First-principles data

formula, system, functional, remark, binding energy (positive if bound) relative to interstitial H 6.8 Å into the Si (Fermi level at the VBM of Si0.75Ge0.25) [eV], binding energy (positive if bound) relative to interstitial H 6.8 Å into the Si (Fermi level at mid-gap of Si0.75Ge0.25) [eV], binding energy (positive if bound) relative to interstitial H 6.8 Å into the Si (Fermi level at the CBM of Si0.75Ge0.25) [eV]
N on Si's site with added H near the interface of pseudomorphic Si0.75Ge0.25 on Si(001), 3.7 angstroms inside the silicon from interface 1, HSE06, one site in one model; not checked against measurements, 1.63, 2.25, 1.63